Calculated properties

Compound, Symmetry, Case, Theory, Remark, Result
TaSbO₄F₂, C2, -, DFT-r2SCAN, -, cell volume per atom 13.5 Å^3/atom
PdAg3, Pmm2, -, DFT-r2SCAN, -, ΔE_f -0.05 eV/atom
Na₆O(SO₄)₂, Fm3̄m, -, DFT-r2SCAN, -, STH binding energy 0.94 eV; self-trapped hole (STH) level above E_v 1.92 eV
NiPtP₄, Pna2₁, -, DFT-HSE06, -, computed bandgap 0.81 eV
Ti₂TaZnC₂, P6₃/mmc, -, DFT-r2SCAN, -, modulus of elasticity in shear 106 GPa; Young modulus 262 GPa
Lu₃Al₅O₁₂ garnet, -, -, DFT-r2SCAN, -, minimum surface energy among terminations of the (001) plane 1.64 J m-2
AlTiTe₃Cl, P2/m, (001) facet, r²SCAN+D4, -, workfunction 4.94 eV
NaCaLa₃Pt₅As₅, Cc, -, DFT-r2SCAN, -, ΔE_f -1.21 eV/atom
Zr₇Ni₈Sb₈, F4̄3m, -, DFT-r2SCAN, -, ρ_calc 7.71 g cm⁻³; signed distance to the hull of all other phases (positive above) 2 meV atom⁻¹; atomization energy per atom 4.96 eV/atom; DOS(E_F) 0.48 per eV per atom
NdZnAsO, R3̄m, -, DFT-r2SCAN, -, cell volume per atom 19.0 Å^3/atom
AlV₃O₉, C2/c, -, DFT-r2SCAN, -, self-trapped hole (STH) level above E_v 1.08 eV; STH binding energy 0.43 eV
BaSr₂O₃, P3̄m1, -, DFT-r2SCAN, -, modulus of elasticity in shear 50 GPa; Young modulus 126 GPa
NaPb₁₄GdTe₂₄, P1, (121̄) facet, DFT-r2SCAN, -, surface formation energy 0.18 J m-2
In2Nb4N3, P-6m2, -, DFT-r2SCAN, -, modulus of elasticity in shear 110 GPa; Young modulus 278 GPa
FrLaF₄, Pnma, -, DFT-r2SCAN, -, net spin moment 0.00 μB per atom
Zr13Nb6C18O2, R-3m, -, DFT-r2SCAN, -, ρ_calc 6.84 g cm⁻³; signed distance to the hull of all other phases (positive above) 106 meV atom⁻¹; atomization energy per atom 7.56 eV/atom; DOS(E_F) 0.39 per eV per atom
Gd3ZnO, Pm-3m, -, r²SCAN+rVV10, -, K_0 82 GPa
Ti₂W₂AlC₃, P6₃/mmc, -, "r²SCAN, harmonic", -, "r2SCAN frequency of the lowest optical mode at Γ (negative values denote imaginary frequencies) 50 cm^-1; largest vibrational wavenumber at the Brillouin-zone centre (r2SCAN, LO shift omitted) 742 cm^-1; lowest cell-doubling phonon frequency (r2SCAN, negative if imaginary) 29 cm^-1; r²SCAN minimum phonon frequency (negative if imaginary, otherwise set to 0) 0 cm^-1; highest lattice vibrational frequency from the r2SCAN meta-GGA 742 cm^-1; mean phonon wavenumber at the r²SCAN level 387 cm^-1"
LaNiSn2, Cmcm, -, DFT-r2SCAN, -, cell volume per atom 23.6 Å^3/atom
Bi₃₁MoAs₁₆SeS₃₁, Pm, -, r²SCAN+rVV10, -, cell volume per atom 25.6 Å^3/atom
KLuTe₂, R3̄m, (101̄7) facet, DFT-r2SCAN, -, surface formation energy 0.36 J m-2
YZn₃P₃, P6₃/mmc, (101̄1) facet, DFT-r2SCAN, may be polar, surface formation energy 0.90 J m-2
half-Heusler MnIrSb, F-43m, (210) surface, DFT-r2SCAN, -, workfunction 4.59 eV
NaYSnO4, Pnma, -, r²SCAN+rVV10, -, net spin moment 0.00 μB per atom